Simulation summary

Compound  Case  Method  Remark  Result
amorphous In-Zn mixed oxide with a molar In-to-Zn ratio of 1:1  O atom (bonded to 3 In; 2.98 Å from the defect) at an O vacancy (charge 0; the missing O was bonded to 1 In and 3 Zn; nearest metals Zn at 1.5 Å, Zn at 1.7 Å, Zn at 1.7 Å, Zn at 2.7 Å and In at 3.0 Å)  DFT (r2SCAN)  such values missed their lab check; a learned potential made the glass; it may ionize in a larger cell; includes a lasting rearrangement of the glass  NQCC C_Q for ¹⁷O 4.05 MHz; quadrupolar asymmetry 0.54
amorphous 4:2:3 indium-gallium-zinc oxide  O atom (bonded to 1 In and 2 Zn; to 1 In and 3 Zn without the defect; 3.32 Å from the defect) at an O vacancy (charge +2; the missing O was bonded to 1 In, 1 Ga and 1 Zn; nearest metals Zn at 2.0 Å, Ga at 2.5 Å, In at 2.5 Å, Zn at 3.2 Å and Ga at 3.6 Å)  LAK on r²SCAN geometries  such values missed their lab check; a learned potential made the glass; the sign means little, as η is near 1  NQCC C_Q for ¹⁷O -3.57 MHz
amorphous-phase InGaZnO$_4$  O atom (neighbours Ga at 1.85 Å (which has 5 O), Ga at 1.89 Å (5 O), Zn at 1.92 Å (5 O); 3.03 Å from the defect) at an O vacancy holding two H (charge 0; as two H on metals; the missing O was bonded to 1 Ga and 2 Zn; nearest metals Zn at 1.5 Å, Zn at 2.7 Å, Zn at 2.8 Å, Zn at 3.5 Å and Ga at 3.5 Å)  DFT (r2SCAN)  such values missed their lab check; a learned potential made the glass; the structure isn't a minimum in HSE06; includes a lasting rearrangement of the glass  NQCC C_Q for ¹⁷O 5.23 MHz; quadrupolar asymmetry 0.26
amorphous Ga2O3  O atom (neighbours Ga at 1.85 Å (which has 4 O), Ga at 1.86 Å (3 O), Ga at 1.95 Å (5 O); 2.91 Å from the defect) at an O vacancy holding one H (charge +1; as H on metal; the missing O was bonded to 3 Ga; nearest metals Ga at 1.7 Å, Ga at 2.5 Å, Ga at 2.6 Å, Ga at 3.6 Å and Ga at 3.6 Å)  LAK on r²SCAN geometries  such values missed their lab check; a learned potential made the glass; includes a lasting rearrangement of the glass  NQCC C_Q for ¹⁷O 5.93 MHz; quadrupolar asymmetry 0.13
amorphous Ga-Zn oxide (Ga:Zn = 1:1)  O atom (bonded to 1 Ga and 2 Zn; 1.93 Å from the defect) at interstitial H (charge -1; as a hydroxyl; nearest metals Ga at 2.3 Å, Zn at 2.5 Å, Zn at 2.8 Å, Zn at 2.9 Å and Zn at 3.0 Å)  HSE06 on r²SCAN geometries  such values missed their lab check; a learned potential made the glass; metals trap two of the electrons, and in HSE06 such forms are almost never as stable as charge +1; includes a lasting rearrangement of the glass  NQCC C_Q for ¹⁷O 3.52 MHz
amorphous 1:1:4 indium-gallium-zinc oxide  O atom (bonded to 4 Zn; 3.17 Å from the defect) at an O vacancy holding two H (charge +2; as one H on metal and a hydroxyl; the missing O was bonded to 2 Ga and 1 Zn; nearest metals Ga at 1.8 Å, Zn at 1.9 Å, Ga at 2.0 Å, Ga at 3.2 Å and Ga at 3.4 Å)  DFT (r2SCAN)  such values missed their lab check; a learned potential made the glass  NQCC C_Q for ¹⁷O -2.65 MHz; quadrupolar asymmetry 0.45
amorphous 2:1:2 indium-gallium-zinc oxide  O atom (bonded to 2 In, 1 Ga and 1 Zn; 3.32 Å from the defect) at an O vacancy (charge +2; the missing O was bonded to 1 In and 2 Ga; nearest metals Ga at 2.6 Å, In at 2.7 Å, Ga at 2.8 Å, Zn at 3.3 Å and Ga at 3.3 Å)  DFT (r2SCAN)  such values missed their lab check; a learned potential made the glass  NQCC C_Q for ¹⁷O 3.12 MHz; quadrupolar asymmetry 0.45
amorphous 2:1:1 indium-gallium-zinc oxide  O atom (bonded to 1 In and 2 Zn at 1.92 to 2.05 Å), defect-free, quenched sample 5  HSE06 on r²SCAN geometries  such values missed their lab check; a learned potential made the glass; the sign means little, as η is near 1  NQCC C_Q for ¹⁷O 4.99 MHz
amorphous 1:1:2 indium-gallium-zinc oxide  O atom (bonded to 4 In at 2.21 to 2.34 Å), defect-free, quenched sample 6  DFT (r2SCAN)  such values missed their lab check; a learned potential made the glass  NQCC C_Q for ¹⁷O 4.44 MHz; quadrupolar asymmetry 0.45
amorphous 3:2:1 indium-gallium-zinc oxide  O atom (bonded to 3 In and 1 Ga at 1.85 to 2.46 Å), defect-free, quenched sample 1  DFT (r2SCAN)  such values missed their lab check; a learned potential made the glass  NQCC C_Q for ¹⁷O 3.21 MHz; quadrupolar asymmetry 0.25
amorphous 3:1:2 indium-gallium-zinc oxide  O atom (bonded to 4 In; 2.57 Å from the defect) at an O vacancy holding two H (charge 0; as two H on metals; the missing O was bonded to 4 In; nearest metals In at 1.9 Å, In at 2.2 Å, In at 2.4 Å, In at 2.4 Å and Ga at 3.4 Å)  DFT (r2SCAN)  such values missed their lab check; a learned potential made the glass  NQCC C_Q for ¹⁷O -1.72 MHz; quadrupolar asymmetry 0.40
amorphous In-Ga-Zn oxide (In:Ga:Zn = 2:1:3)  O atom (bonded to 1 In, 1 Ga and 1 Zn; to 1 In, 2 Ga and 1 Zn without the defect; 3.52 Å from the defect) at interstitial H (charge -1; as H on metal; nearest metals Ga at 1.7 Å, Zn at 2.0 Å, Zn at 2.4 Å, Zn at 2.8 Å and Zn at 3.2 Å)  DFT (r2SCAN)  such values missed their lab check; a learned potential made the glass; usually not the lowest form at this charge  NQCC C_Q for ¹⁷O 3.44 MHz; quadrupolar asymmetry 0.73
amorphous 1:3:2 indium-gallium-zinc oxide  O atom (bonded to 2 Ga and 1 Zn at 1.84 to 1.91 Å), defect-free, quenched sample 3  HSE06 on r²SCAN geometries  such values missed their lab check; a learned potential made the glass  NQCC C_Q for ¹⁷O 5.89 MHz
amorphous In-Ga oxide (In:Ga = 3:1)  O atom (bonded to 4 In at 2.12 to 2.24 Å), defect-free, quenched sample 2  HSE06 on r²SCAN geometries  such values missed their lab check; a learned potential made the glass  NQCC C_Q for ¹⁷O -2.41 MHz
amorphous 5:1:3 indium-gallium-zinc oxide  O atom (bonded to 3 In at 2.12 to 2.26 Å), defect-free, quenched sample 2  DFT (r2SCAN)  such values missed their lab check; a learned potential made the glass  NQCC C_Q for ¹⁷O 6.46 MHz; quadrupolar asymmetry 0.55
amorphous In-Zn mixed oxide with a molar In-to-Zn ratio of 1:5  O atom (bonded to 1 In and 3 Zn; 3.51 Å from the defect) at an O vacancy (charge +2; the missing O was bonded to 3 In; nearest metals In at 2.1 Å, In at 2.3 Å, In at 2.9 Å, Zn at 2.9 Å and Zn at 3.1 Å)  LAK on r²SCAN geometries  such values missed their lab check; a learned potential made the glass; includes a lasting rearrangement of the glass  NQCC C_Q for ¹⁷O 1.48 MHz